rev-vdW-DF2 run on CF4(ads) → CF3(ads) + F(ads) on the Co(0001) surface finished: stretched C-F bond length in the TS geometry (bond breaking) = 2.03 angstrom, imaginary frequency of the transition state (magnitude, rigid slab) = 255 cm-1, Q_ads^TS (Bader, net) = -0.47 e, zero-point energy contribution to the forward activation barrier = -0.09 eV